Calculated properties

Ta2IrAl5 (C2/m); r²SCAN+D3(BJ)-ATM; volume: 15.6 Å3/atom
Ba2IrNiZn6 (R-3m), +1% uniaxial strain along [1-100]; DFT (PBEsol); volume: 20.9 Å3/atom
TiTaNiCu2 (P4/nmm), -3.6% biaxial strain in the (110) plane; BLYP; volume: 13.8 Å3/atom
Ni6SiGe (P4/mmm), P4/mmm order with 33% unlike pairs; r2SCAN meta-GGA; energy difference ΔE with respect to the Fm-3m ordered configuration: -5.713 meV/atom
TiPtS2Te2 (P2/m); r²SCAN+D3(BJ); ΔEf: -0.76 eV per atom
Tl2Al2Se3Te (Pm); rMGGAC; computed lowest direct band-gap energy E_dir: 1.407 eV
ZrSn3S7Te (P3m1), -1.6% uniaxial strain along [1-100]; r²SCAN+rVV10; density of states N(E) averaged over approximately EF ± 0.4 eV: 0.164 states/eV per atom; strain energy per atom: 2.125 meV/atom; uniaxial stress (tension positive): -1.665 GPa
PtNO2F6 (Cmmm), -0.8% uniaxial strain along [010]; r²SCAN+D3(BJ); volume: 12.4 Å3/atom
WFe2Zn (P4/mmm); DFT (PBEsol); bulk elastic modulus: 201 GPa
Ag2Cr3NbS8 (R-3m), spins parallel; HSE06 hybrid DFT; highest spin magnetic moment among all atomic sites: 3.027 Bohr magnetons
MgTaRuAu (F-43m); HSE06 hybrid DFT; ΔEf: -0.16 eV per atom
Ta2GaCl6 (C2/m), -1.5% biaxial strain in the (001) plane; r²SCAN+rVV10; density of states N(E) averaged over approximately EF ± 0.2 eV: 0.121 states/eV per atom; strain energy per atom: 3.291 meV/atom; average in-plane stress (σxx + σyy)/2 (tensile > 0): -1.338 GPa
Nb4V4Ru4Al3Ga (P-43m), on the lattice of Nb4Mn4Ru4Al3Ga; r2SCAN meta-GGA; computed E_gap: 0.00 eV
In3Ga4PAs6 (Cm); DFT (PBEsol); volume: 24.6 Å3/atom
In4AlP4Sb (R3m), +1% uniaxial strain along [0001]; mBEEF; volume: 26.4 Å3/atom
Y2H2BrI3 (P-3m1), P-3m1 order with 20% unlike pairs; HSE06+D3; volume: 25.9 Å3/atom